Computed values

## GaCd$_2$AgO$_4$(110) surface in No. 121
r2SCAN meta-GGA results
surface energy σ: 1.0 J/m²

## Mo$_4$TaSi$_3$(321) surface in No. 140
r2SCAN meta-GGA results
surface energy σ: 2.5 J/m²

## Mn3Fe2Ge3 in P63/mcm, (0001) surface
r2SCAN meta-GGA results
surface energy σ: 1.2 J/m²

## Y3Al in Pm-3m, (100) surface
r2SCAN meta-GGA results
surface energy σ: 1.0 J/m²

## SnCd$_3$Ag$_4$(010) surface in No. 51
r2SCAN meta-GGA results
surface energy σ: 0.6 J/m²

## Mg2Au3 in I4/mmm, (112) surface
r2SCAN meta-GGA results
surface energy σ: 0.9 J/m²

## Nb$_8$Ti$_8$InSb$_7$O$_{48}$(10-1) surface in No. 1
r2SCAN meta-GGA results
surface energy σ: 0.9 J/m²

## PdMg$_2$La(041) surface in No. 63
r2SCAN meta-GGA results
surface energy σ: 1.0 J/m²

## Sc2NbB6 in P6/mmm, (11-21) surface
r2SCAN meta-GGA results
surface energy σ: 2.8 J/m²

## SrRu4Sb12 in Im-3, (310) surface
r2SCAN meta-GGA results
surface energy σ: 0.9 J/m²

## CoCaOS(21-30) surface in No. 186
r2SCAN+U results
surface energy σ: 0.9 J/m²

## Sc$_2$BaTe$_4$(001) surface in No. 62
r2SCAN+rVV10 results
surface energy σ: 0.7 J/m²